a regular Al-O bond near the interface of Al2O3 on As-terminated In0.5Ga0.5As(001) (1.0 Å into the amorphous Al2O3 from interface 1, the upper As-terminated (001) face of In0.5Ga0.5As against Al2O3, total charge 0, reaction: Al-O + HCl → Al-Cl + H-O) was studied in RPBE (remark: one path at one site in one model; the bonds that change differ from those named; an end point may not be fully relaxed; more than one step, with one saddle converged; not checked against measurements), where its ETS − E(site⁰) − E(HCl, gas) equals 2.69 eV.